DFT results

ωB97M-V//r2SCAN+rVV10 predicts that ZnEt2 adsorbed on chlorinated α-Al2O3(0001), with 5.1 terminal Cl and 5.1 bridging OH per nm² (coverage 0.73 per nm², intact) (remark: not checked against measurements) has an adsorption energy (negative if bound) of -0.37 eV. optB88-vdW//rev-vdW-DF2 predicts that H2O adsorbed on Ru(10-15) precovered with 0.6 cymene per nm² (1.69 nm² cell, cymene: p-cymene) (remark: the same calculation in rev-vdW-DF2 missed its lab check on clean surfaces; the search may have missed a lower arrangement of the layer) has an adsorption energy (negative if bound) of -0.83 eV. HSE06-D3//r2SCAN+rVV10 predicts that HNMe2 adsorbed on bare amorphous HfO2 (coverage 0.84 per nm², intact) (remark: not checked against measurements; one small patch, and a learned potential made the glass) has an adsorption energy (negative if bound) of -2.03 eV. RPBE//rev-vdW-DF2 predicts that AlH(CH3)F/RuAl(110) with mixed Al/Ru termination (remark: the same calculation in rev-vdW-DF2 missed its lab check; some starts fell apart, so it may be short-lived) has an adsorption energy (negative if bound) of -2.08 eV and a formation energy (against Al(s), CH4(g), HF(g) and H2(g)) of -2.28 eV. HSE06-D3//r2SCAN+rVV10 gives N2 adsorbed on bare rutile SnO2(110) (coverage 0.78 per nm², intact) (remark: depends on the slab's thickness) an adsorption energy (negative if bound) of -0.41 eV. rev-vdW-DF2 predicts that Cl atom adsorbed on Ir(111) at an AlCl precoverage of 4.8 nm⁻² (1.03 nm² cell) (remark: this method missed its lab check on clean surfaces) has an adsorption energy (negative if bound) of -3.03 eV and a change in adsorption energy from the clean surface (positive if weaker) of 0.19 eV. rev-vdW-DF2//r2SCAN+rVV10 predicts that dicobalt hexacarbonyl tert-butylacetylene adsorbed on fluorinated rutile TiO2(110), with 5.2 terminal F and 5.2 bridging F per nm² (coverage 0.65 per nm², intact) (remark: not checked against measurements; its spin isn't that in which it was relaxed; the gap nearly closes, so it's sensitive to the cell and method; depends on the slab's thickness; the surface is metastable, as it has a lower form) has an adsorption energy (negative if bound) of -0.81 eV. optB88-vdW//rev-vdW-DF2 gives atomic F adsorbed on Al-terminated Al3Ta(110) precovered with 2.9 I per nm² (1.4 nm² cell) (remark: the same calculation in rev-vdW-DF2 missed its lab check on clean surfaces) an adsorption energy (negative if bound) of -5.43 eV and a change in adsorption energy from the clean surface (positive if weaker) of 0.16 eV. RPBE predicts that OH adsorbate on the clean (110) surface of niobium (coverage 0.81 per nm², intact) (remark: the same calculation in r2SCAN+rVV10 missed its lab check) has an adsorption energy (negative if bound) of -4.47 eV. rev-vdW-DF2 predicts that CH3NCH2 adsorbed on the Pt(111) surface (remark: this method missed its lab check) has an adsorption energy (negative if bound) of -1.63 eV and a formation energy (against CH4(g), NH3(g) and H2(g)) of 1.48 eV. ωB97M-V//r2SCAN+rVV10 gives CF2 adsorbed on an α-cristobalite SiO2(101) slab carrying 4.9 Si-H per nm² (coverage 0.61 per nm², intact) (remark: not checked against measurements; at best metastable, as a reacted form is lower in r2SCAN+rVV10) an adsorption energy (negative if bound) of -0.20 eV. rev-vdW-DF2 predicts that Ni(PF3)4 on Al/Ni-terminated NiAl(110) with 1.8 preadsorbed PF3 per nm² (1.64 nm² cell) (remark: this method missed its lab check on clean surfaces) has an adsorption energy (negative if bound) of -0.57 eV and a change in adsorption energy from the clean surface (positive if weaker) of -0.12 eV.